DFT results

| formula | case | functional | remark | O 1s XPS binding energy shift vs. the mean over O atoms in the defect-free film [eV] |
|---|---|---|---|---|
| low-density amorphous InGaZnO4 (5.53 g/cm³) | O atom (of a hydroxyl; neighbours Zn at 1.91 Å (which has 4 O), Zn at 1.97 Å (3 O); H at 1.002 Å; 1.0 Å from the defect) at interstitial H (charge -1; as a hydroxyl; nearest metals Zn at 2.4 Å, Zn at 2.5 Å, Zn at 2.7 Å, In at 3.2 Å and Ga at 3.3 Å) | LAK ΔSCF on r²SCAN geometries | a learned potential made the glass; it may ionize in a larger cell; metals trap two of the electrons, and in HSE06 such forms are almost never as stable as charge +1; includes a lasting rearrangement of the glass; without the cell's charged background, about 0.2 eV higher per unit of positive charge | 0.47 |